Computed values

formula  space group  case  method  remark  magnetic moment per atom [μ_B/atom]
Sr3MnN3 (0001)  P6_3/m  7.8 Å thick layer  DFT-HSE06  -  0.10
FeGeOS  P2_12_12_1  -  HISS  -  0.50
CoPtCu (100)  I4mm  6.7 Å thick layer  DFT-PBEsol  -  0.71
Ta3WRu2  -  film with its surfaces parallel to the (101) planes, film thickness ~9 Å, {310}-oriented with respect to the parent cubic axes, Co in place of the outermost Ru  N12  -  0.00
Ni3Fe (100)  P4/nmm  3.7 Å thick layer  DFT-HSE06  -  1.46
AgCoCl3  Cmc2_1  ultrathin sheet, 1-layer  EV93  not the ground state  0.60
Ti2VSe6  C2/m  ultrathin sheet, N = 2 layers  rVV10  -  0.14
Cd4FeOSe4  I-4  (100) surface, 18.1 Å film  DFT-r2SCAN  -  0.40
Sc2MnRh3  Cmmm  (100) surface, 8.7 Å film  r²SCAN+rVV10  -  0.76
CsRbLiDyBr6  Pmmm  -  DFT-r2SCAN  -  0.50
D03 Mg3Pr (110)  -  5.2 Å thick layer  DFT-PBEsol  doubtful: the run may have ended in a false, metastable or unconverged electronic or spin state  0.66
RhPt2CuNi4  I4/mmm  -  DFT-HSE06  -  0.67
IrPtCo6Ni2  Pm  -  r²SCAN+rVV10  -  1.36
Mn3Fe3Ni4  P4/mmm  -  DFT-PBEsol  doubtful  0.95
CrPS3Te  C2/m  -  HISS  -  0.50
ScFeCo2Sb2 (010)  Pmn2_1  8.2 Å thick layer  DFT-r2SCAN  -  0.79